First-principles data

rocksalt indium mononitride was studied in LDA, where its energy relative to the wurtzite structure equals 166.3 meV/atom, its shear modulus (Hill average) equals 109.8 GPa, its Young's modulus (Hill average) equals 276.1 GPa, its Poisson's ratio (Hill average) equals 0.257 and its longitudinal speed of sound in a polycrystal equals 6.239 km/s. zincblende cadmium(II) sulfide (F-43m, No. 216) was studied in PBE, where its energy relative to the wurtzite structure equals 1.03 meV/atom. Within SevenNet-0+D3(BJ) (machine-learned potential), aluminium nitride (AlN) (P6_3/mmc, No. 194) is found to have an energy relative to the wurtzite structure of 285.5 meV/atom. AlP (P-6m2) was studied in MACE-MPA-0 (machine-learned potential), where its energy relative to the wurtzite structure equals 465.1 meV/atom. gallium mononitride (GaN) (P6_3/mmc, No. 194) was studied in LDA, where its energy relative to the wurtzite structure equals 594.4 meV/atom. Within PBEsol, MgO (P63/mmc) is found to have an energy relative to the wurtzite structure of 442.9 meV/atom. Within PBE, AgI (F-43m) (started as zinc blende) (remark: doubtful: it includes the strain energy of another functional's geometry) is found to have an energy relative to the wurtzite structure of -0.97 meV/atom. 6H-carborundum (P6_3mc, No. 186) (P63mc before relaxation) was studied in PBE, where its energy relative to the wurtzite structure equals -3.48 meV/atom. rock-salt ZnO (Fm-3m) was studied in MACE-MPA-0+D3(BJ) (machine-learned potential), where its energy relative to the wurtzite structure equals 90.47 meV/atom. boron nitride (BN) (F-43m, No. 216) was studied in PBEsol, where its energy relative to the wurtzite structure equals -17.11 meV/atom. Within PET-OMat-S+D3(BJ) (machine-learned potential), 6H-ZnS (P63mc) (started as P63mc (form 1)) is found to have an energy relative to the wurtzite structure of -2.33 meV/atom. Within PET-MAD-S 1.6 (machine-learned potential), gamma-copper monochloride (R3m before relaxation) is found to have an energy relative to the wurtzite structure of 2.05 meV/atom.